Computed values

RPBE//rev-vdW-DF2 gives the reaction Cu(Cp)* + O* → Cu* + cyclo[CH(O)CHCHCHCH]* on Cu(111) (remark: this method puts whole depositions too far uphill) a reaction energy relative to isolated adsorbed species, without coadsorbate interactions of 1.36 eV.

r2SCAN+rVV10//rev-vdW-DF2 predicts that the reaction Ru(chd)(CO)3* + O* → Ru(cyclo[CH2CHCHCHCHCH])(CO)3* + OH* on Ru(10-11) (chd: 1,3-cyclohexadiene) (remark: this method puts whole depositions too far uphill) has a reaction energy relative to isolated adsorbed species, without coadsorbate interactions of 0.05 eV.

RPBE//rev-vdW-DF2 predicts that the reaction Ir(MeCp)(cod)* → Ir(cod)* + (MeCp)* on Ir(111) (cod: 1,5-cyclooctadiene) (remark: this method puts whole depositions too far uphill) has a reaction energy relative to isolated adsorbed species, without coadsorbate interactions of -2.00 eV.

r2SCAN+rVV10 predicts that the reaction AlMe2* → AlMe* + Me* (further dissociation; following AlMe3 → AlMe2* + Me*; the grafted Al is bonded to three Rh of the surface) on clean rhodium (111) surface (0.99 nm² supercell) (remark: not checked against measurements; r2SCAN+rVV10's magnetism here may be an artefact) has a Δ_rE of -0.03 eV and a reaction energy for forming the product at the most favourable site found of -0.28 eV.

RPBE//rev-vdW-DF2 gives splitting of chemisorbed SiH4 into adsorbed SiH3 and a hydrogen adatom on Si-terminated WSi2(112) with the tetragonal structure (remark: not checked against measurements) a reaction energy relative to isolated adsorbed species, without coadsorbate interactions of -1.18 eV.

rev-vdW-DF2 predicts that CH3N(C)CH2* + O* -> CH3N(C)CH* + OH* on Ni (111) (remark: not checked against measurements) has a reaction energy relative to isolated adsorbed species, without coadsorbate interactions of 0.32 eV.

r2SCAN+rVV10 predicts that the reaction OH* + Si(nBu)(OH)3 → C4H11O3Si* + H2O (Si(nBu)(OH)3 = butyltrihydroxysilane) on methylated amorphous SiO2 (a model of SiOCH), with 2.8 Si-CH3 and 1.4 OH per nm² (1.45 nm² cell) (remark: not checked against measurements; one patch of a glass that a learned potential made; the slab may have a lower form) has an adsorbed-product state energy with respect to the isolated reactants of -0.94 eV, an overall reaction energy, separated reactants to separated products of -0.64 eV and a desorption energy E_des of the gas-phase product of 0.31 eV.

RPBE//rev-vdW-DF2 gives Al(CH3)2Cl(ads) → Al(CH3)Cl(ads) + CH3(ads) on RuAl(100) with Al termination (remark: this method puts whole depositions too far uphill) a reaction energy relative to isolated adsorbed species, without coadsorbate interactions of 0.23 eV.

RPBE//rev-vdW-DF2 predicts that the surface reaction Mo(NH2)Cl2(ads) → MoCl2(ads) + NH2(ads) on Mo/N-terminated β-Mo2N(001) (remark: this method puts whole depositions too far uphill) has a reaction energy relative to isolated adsorbed species, without coadsorbate interactions of 0.17 eV.

optB88-vdW//rev-vdW-DF2 gives the reaction CH3I* → CH3* + I* on Al-terminated Al3Ta(110) (remark: not checked against measurements) a reaction energy relative to isolated adsorbed species, without coadsorbate interactions of -1.69 eV.

rev-vdW-DF2 gives CHCHCHCHCHO* + O* -> CHCHCHCHCO* + OH* on Co (0001) (remark: not checked against measurements) a reaction energy relative to isolated adsorbed species, without coadsorbate interactions of 0.11 eV.

optB88-vdW//r2SCAN+rVV10 gives the reaction Ru(tmm)(CO)3 → Ru(tmm)(CO)2* + CO (Ru(tmm)(CO)3 = tricarbonyl(trimethylenemethane)ruthenium) at a full inhibitor layer of butylphosphonic acid (bound by BuPO3H2 + OH* → PC4H10O3* + H2O; 3.4 per nm²), less one molecule per cell, on amorphous TiO2 surface with an OH density of 4.1 nm⁻² (surface cell area 1.46 nm²) (remark: not checked against measurements; one patch of a glass that a learned potential made; the reference layer relaxed to a lower form) an adsorbed-product state energy with respect to the isolated reactants of 1.82 eV and an overall reaction energy, separated reactants to separated products of 1.99 eV.

r2SCAN+rVV10//rev-vdW-DF2 gives MoO2Br2* + H* -> MoO2Br* + HBr* on Mo (321) (remark: this method puts whole depositions too far uphill) a reaction energy relative to isolated adsorbed species, without coadsorbate interactions of 2.40 eV.

r2SCAN+rVV10//rev-vdW-DF2 predicts that the reaction CH3NCH* → CH3N* + CH* on Mo/Si-terminated tetragonal MoSi2(110) (remark: not checked against measurements) has a reaction energy relative to isolated adsorbed species, without coadsorbate interactions of -1.16 eV.

rev-vdW-DF2 predicts that the formation of CH2* and C* from CH2C* on the Si-terminated (011) facet of RhSi in the MnP structure (axis convention b < a < c) (remark: not checked against measurements) has a reaction energy relative to isolated adsorbed species, without coadsorbate interactions of 1.02 eV.

optB88-vdW//rev-vdW-DF2 gives the reaction Al(CH3)(Cp)* → Al(Cp)* + CH3* on Al/Co-terminated CoAl(110) (remark: this method puts whole depositions too far uphill) a reaction energy relative to isolated adsorbed species, without coadsorbate interactions of 0.21 eV.